orthorhombic ordered Y2Te0.75Se0.25 (#38); hybrid DFT (HSE06) (remark: doubtful: it includes the strain energy of another functional's geometry); enthalpy of formation: -1.0 eV/atom